DFT results

r2SCAN on HSE06 geometries run on GaAs, B–Ga complex (B_Ga–Ga_As), charge +1, spin 1/2, about Cs symmetry, nucleus: As with 4 Ga at 2.44 to 2.47 Å, 4.04 Å from the atom with the most spin, mean of 2 alike (remark: probably depends on the cell's size; the isotropic part lacks core polarization; in a test radical the isotropic part was over 25% off the all-electron value) finished: ⁷⁵As isotropic hfcc = 48.3 MHz, axial hyperfine interaction parameter b for ⁷⁵As (where A∥ = a + 2b) = 26.4 MHz